First-principles data

crystal, space group, case, theory, remark, result
CHf, Fm-3m, "Mo diffusion via vacancies, on Hf's site, paired with a vacancy of Hf", r2SCAN, not checked against measurements; a lower path may be missing; activation energies built on it missed their lab check, "migration barrier in all three dimensions 5.77 eV; highest saddle-point energy for solute jumps, relative to the most stable solute–vacancy pair 5.77 eV"
"Mo/o-HfO2/Mo stack in short circuit ((001)-oriented Pca2_1 film, (110)-oriented metal)", -, "8 cation planes thick, bcc Mo strained to fit the film, abrupt single-domain model, polarization counted from cubic fluorite, with 1/2 O removed and 1/2 N added for each outermost cation at its top interface, polarized toward the top interface", r²SCAN+rVV10, not checked against measurements, Φn(top interface) − Φn(stoichiometric top interface) -0.85 eV
amorphous In-Ga-Zn-O (In:Ga:Zn = 1:4:1), -, "Ga atom (bonded to 4 O; 3.41 Å from the defect) at an O vacancy (charge 0; the missing O was bonded to 1 In and 2 Ga; nearest metals In at 1.2 Å, Ga at 1.6 Å, Ga at 3.2 Å, Ga at 3.3 Å and Ga at 3.4 Å)", r2SCAN, not checked against measurements; a learned potential made the glass; includes a lasting rearrangement of the glass; with the core hole its sign may differ, "initial-state ΔBE(Ga 1s) vs. the Ga mean in the defect-free film 0.05 eV; Ga 1s binding energy shift without final-state effects, relative to the same atom in the absence of the defect -0.20 eV"
alpha-Al2O3, -, "Cl dopant on an O site, net spin 1 μB at charge 0 and 0 μB at charge -1", r2SCAN, "one charge is never the lowest (negative U); such barriers missed their lab check, and real ones can be far lower", "electron capture barrier Eb (classical, CCD, initial charge state q = 0) 0.18 eV"
near-interface B–H complex (B on the Si site) in Si4O5N2/Si(001), -, 3.5 Å into the Si from interface 1, HSE06, one site in one model; one charge is only metastable; this method missed its lab check, defect level (0/-1) above EV of silicon 1.41 eV
amorphous gallium zinc oxide (1:1 Ga:Zn) with one O replaced by F, -, -, r2SCAN, a learned potential made the glass; not checked against measurements; a lower hop is often missed; one hop doesn't show how mobile it is, "spread (standard deviation) across sites of the lowest one-hop diffusion barrier of F, charge +1 0.42 eV"
CuAu-I ordered In0.5Ga0.5As, -, "Ga vacancy neighboring H at an interstitial site, In and Ga in alternate (001) planes (the real alloy is mostly random), charge -2, Cs symmetry, local vibrational mode: the 2nd highest of 3, a bend or wag of H across its bond to As", RPBE at r²SCAN's lattice, -, harmonic wavenumber for a supercell of 64 lattice sites with single-k-point sampling 539 cm^-1
reaction Ti(CH3)Cl3* → Ti(CH2)Cl3* + H* on Al-terminated γ-TiAl(110) precovered with 6.6 C2H5 per nm², -, 1.37 nm² cell, harmonic transition-state theory on r²SCAN+rVV10//rev-vdW-DF2, "the same calculation in rev-vdW-DF2 missed its lab check on clean surfaces' barriers; the surface itself rearranges; the layer rearranges into a higher form than its reference, and a lower one may exist; may include a further rebuilding of the surface; the slab's lower magnetic state isn't used; may be too fast, as any rise to the separated fragments isn't counted", "log10 of the probability of reaction per impinging gas molecule at 300 °C, provided the layer does not block it -24.4"
GaInO4Zn, P2/m, "Sn dopant on an In site neighboring a Zn vacancy, with its cations ordered, on the In site with 6 O neighbours at a mean 2.19 Å, net spin 1 μB at charge 0 and 0 μB at charge -1", HSE06 + one-dimensional multiphonon theory, "one charge is never the lowest (negative U); the carrier changes its orbital on the way; from an extrapolated curve; near or past the s-wave limit, so it only shows fast capture; such values missed their lab check badly, and real capture can be far faster", "direct non-radiative multiphonon capture cross-section for holes at 300 K, defect initially in charge state -1 5.4e-14 cm²; direct non-radiative multiphonon capture cross-section for holes at 150 K, defect initially in charge state -1 1.2e-13 cm²; direct non-radiative multiphonon capture cross-section for holes at 450 K, defect initially in charge state -1 3.4e-14 cm²; direct multiphonon hole capture coefficient at 300 K for the defect in charge state -1 4.4e-07 cm³/s; thermal activation energy of σp near 300 K, hole capture by the defect in charge state -1 -0.03 eV"
amorphous indium zinc oxide with an atomic In:Zn ratio of 1:3, -, "Zn atom (bonded to 4 O; 3.97 Å from the defect) at interstitial H (charge -1; as a hydroxyl; nearest metals Zn at 2.4 Å, Zn at 2.4 Å, Zn at 2.7 Å, Zn at 2.8 Å and Zn at 2.9 Å)", r2SCAN, "not checked against measurements; a learned potential made the glass; it may ionize in a larger cell; metals trap two of the electrons, and in HSE06 such forms are almost never as stable as charge +1; includes a lasting rearrangement of the glass; without the cell's charged background, about 0.2 eV higher per unit of positive charge; with the core hole its sign may differ", "initial-state ΔBE(Zn 1s) vs. the Zn mean in the defect-free film 0.16 eV; Zn 1s binding energy shift without final-state effects, relative to the same atom in the absence of the defect 0.06 eV"
wurtzite GaN, P63mc, "S on N's site next to a vacancy of N, charge +1, spin 1/2, about C1 symmetry, nucleus: Ga with 2 N at 1.95 Å, 1 S at 2.34 Å and 1 Ga at 2.62 Å, 3.16 Å from the atom with the most spin", DD-PBE0 on HSE06 geometries, the isotropic part lacks core polarization, isotropic hyperfine parameter a(⁶⁹Ga) 927 MHz; Ga-69 dipolar hyperfine constant A_dip (A∥ = A_iso + 2A_dip) 39.0 MHz
amorphous indium zinc oxide with an atomic In:Zn ratio of 1:2, -, "O atom (neighbours Zn at 1.99 Å (which has 4 O), Zn at 2.01 Å (4 O), Zn at 2.05 Å (4 O), In at 2.17 Å (5 O); 2.59 Å from the defect) at an O vacancy (charge +2; the missing O was bonded to 1 In and 3 Zn; nearest metals Zn at 1.9 Å, Zn at 2.3 Å, In at 2.3 Å, Zn at 2.6 Å and Zn at 2.9 Å), 1 eV broadening, energy scale calibrated to ZnO's measured peak", r²SCAN with half a core hole, not checked against measurements; a learned potential made the glass, O K-edge XAS peak cross-section (1st of 2 peaks) 1.36 Mb; maximum cross-section σ_max of O K-edge absorption peak 2 of 2 0.47 Mb